Computed values

1. Si2SnGe (P31m): PBE (remark: doubtful: it includes the strain energy of another functional's geometry) enthalpy of mixing ΔH_mix from the P-6m2 end members SiGe and SiSn 11.06 meV atom⁻¹